Calculated properties

monoclinic Mo1 S2 Se2 W1 (Pm) (-3% (001) biaxial strain) was studied in DFT (LDA), where its directionally averaged hole effective mass (harmonic mean) equals 0.974 m_0.

Within DFT-PBEsol, Ba2SrSO6 (Fm-3m) (remark: doubtful) is found to have a directionally averaged hole effective mass (harmonic mean) of 2.093 m_0.

Within DFT-r2SCAN, monoclinic N4 Nb1 O4 Ta3 (Cm) (+1% (001) biaxial strain) (remark: doubtful) is found to have a directionally averaged hole effective mass (harmonic mean) of 1.316 m_0.

Within DFT-PBE, tetragonal Al1 N3 Sc2 (I-4m2) (remark: doubtful) is found to have a directionally averaged hole effective mass (harmonic mean) of 4.553 m_0.

Within r²SCAN+rVV10, monoclinic Ba1 O4 Sn3 (Cm) (using the PbSn3O4 cell parameters) is found to have a directionally averaged hole effective mass (harmonic mean) of 1.469 m_0.

monoclinic B2 N3 Sb1 (Cm) was studied in DFT-PBE (remark: doubtful), where its directionally averaged hole effective mass (harmonic mean) equals 1.356 m_0.

Within rev-vdW-DF2, monoclinic O2 Sn1 Zn1 (Pm) is found to have a directionally averaged hole effective mass (harmonic mean) of 0.886 m_0.

monoclinic Cd2 Cl6 Zn1 (C2/m) was studied in DFT (LDA) (remark: doubtful), where its directionally averaged hole effective mass (harmonic mean) equals 1.574 m_0.

Within GFN1-xTB (tight binding), monoclinic Ge1 Hf1 N8 Si4 (Pm) (remark: doubtful) is found to have a directionally averaged hole effective mass (harmonic mean) of 3.662 m_0.

LuGa3O6 (Cm) (+2.4% biaxial strain in the (010) plane) was studied in DFT-PBE (remark: doubtful), where its directionally averaged hole effective mass (harmonic mean) equals 4.572 m_0 and its E_strain equals 11.14 meV atom⁻¹.

Within DFT-r2SCAN, ScInN2 (P3m1) (remark: doubtful) is found to have a directionally averaged hole effective mass (harmonic mean) of 0.578 m_0.

monoclinic Al1 As3 Ga3 Sb1 (Pm) was studied in DFT (LDA) (remark: doubtful: the gap is so narrow that the bands may be inverted), where its directionally averaged hole effective mass (harmonic mean) equals 0.054 m_0.

monoclinic Lu1 O7 Si2 Y1 (C2) (-1.6% uniaxial deformation along [001]) was studied in DFT-PBE (remark: doubtful), where its directionally averaged hole effective mass (harmonic mean) equals 2.362 m_0.

Within DFT-PBEsol, trigonal Al2 In1 O6 Y1 (P-3m1) (using the ScInAl2O6 cell parameters) is found to have a directionally averaged hole effective mass (harmonic mean) of 1.581 m_0.

Within DFT (LDA), hexagonal Mo1 Se4 W1 (P-6m2) (-0.8% (0001) biaxial strain) is found to have a directionally averaged hole effective mass (harmonic mean) of 0.950 m_0, an E_strain of 2.112 meV atom⁻¹ and a mean in-plane stress σ∥ (positive = tensile) of -1.992 GPa.

triclinic K2 Li8 Nb1 O10 Ta1 (P1) was studied in optB86b-vdW, where its directionally averaged hole effective mass (harmonic mean) equals 2.232 m_0.

monoclinic In8 S6 Se1 Te1 (Cm) (under biaxial strain of -1.5% in the (010) plane, other dimensions fixed) was studied in DFT-PBE, where its directionally averaged hole effective mass (harmonic mean) equals 0.792 m_0.

Within DFT-PBEsol, ZnS (P63mc) (+1.6% biaxial strain in the (0001) plane) is found to have a directionally averaged hole effective mass (harmonic mean) of 0.364 m_0, an E_strain of 4.254 meV atom⁻¹ and a mean in-plane stress σ∥ (positive = tensile) of 2.453 GPa. As measured, unstrained ZnS (phase not stated) has a hole mass of 0.59 m_e.

Within DFT-r2SCAN, MgHfO3 (P4mm) (remark: doubtful) is found to have a directionally averaged hole effective mass (harmonic mean) of 1.776 m_0.

Within DFT-PBE, rhombohedral zinc metastannate (R-3) (using the ZnGeO3 cell parameters) is found to have a directionally averaged hole effective mass (harmonic mean) of 1.816 m_0.

Sn4S7Se (Cm) (+2% uniaxial strain along [001], other dimensions held) was studied in PBE+D3(BJ) (remark: doubtful), where its directionally averaged hole effective mass (harmonic mean) equals 0.807 m_0.

Within DFT-r2SCAN, monoclinic Ge1 Hf1 O7 Y2 (Cm) (remark: doubtful) is found to have a directionally averaged hole effective mass (harmonic mean) of 3.910 m_0.

orthorhombic Bi1 Hf2 K1 O6 (Pmm2) (+1.5% uniaxial deformation along [100]) was studied in DFT-PBE (remark: doubtful), where its directionally averaged hole effective mass (harmonic mean) equals 1.691 m_0.

Within DFT-PBEsol, orthorhombic LAO (Imma) (remark: doubtful) is found to have a directionally averaged hole effective mass (harmonic mean) of 1.545 m_0.

Al2PAs (Pmn21) was studied in DFT-PBEsol (remark: doubtful), where its directionally averaged hole effective mass (harmonic mean) equals 0.447 m_0.

tetragonal As2 B5 P2 Sb1 (I-4m2) was studied in SCAN, where its directionally averaged hole effective mass (harmonic mean) equals 0.260 m_0.

rhombohedral Al3 Lu1 O6 (R3) was studied in DFT-PBEsol (remark: doubtful), where its directionally averaged hole effective mass (harmonic mean) equals 2.332 m_0.

rhombohedral Al1 Bi1 O3 (R3m) (under biaxial strain of +3% in the (0001) plane, other dimensions fixed) was studied in mBJ, where its directionally averaged hole effective mass (harmonic mean) equals 1.587 m_0.

rhombohedral Cd1 Ge1 Mg1 O6 Si1 (R3) (+1.5% (0001) biaxial strain) was studied in DFT-PBE (remark: doubtful), where its directionally averaged hole effective mass (harmonic mean) equals 2.412 m_0.

Within DFT-PBEsol, monoclinic La1 O9 Ta3 (C2/m) (+1.6% uniaxial deformation along [001], cell otherwise fixed) (remark: doubtful) is found to have a directionally averaged hole effective mass (harmonic mean) of 1.596 m_0.

tetragonal Bi1 Ge2 K1 P4 (I-4) was studied in DFT-PBE (remark: doubtful: the gap is so narrow that the bands may be inverted), where its directionally averaged hole effective mass (harmonic mean) equals 0.599 m_0.

Within DFT-PBE, rhombohedral Ca1 O6 Sc2 Sn1 (R-3) is found to have a directionally averaged hole effective mass (harmonic mean) of 2.646 m_0, an arithmetic mean of the Voigt and Reuss shear moduli of 67.22 GPa, a Hill Young's modulus EH of 170.7 GPa, a c11 of 244.9 GPa and a c12 of 92.39 GPa.